Calculated properties

## RbNa₂PuI₆ (R3, #146)
r2SCAN+U results
average Bader volume of Rb: 30.7 Å^3
average Bader volume of Na: 10.7 Å^3
average Bader volume of Pu: 23.4 Å^3
average Bader volume of I: 58.3 Å^3